Task: estimate the DFT-r2SCAN result for orthorhombic Mg3HgO4 in Pmn21.
Answer: volume 13.1 Å³ per atom